r2SCAN run on ZrTi2VC4 (zirconium titanium vanadium carbide) [#12] finished: formation enthalpy = -0.9 eV atom⁻¹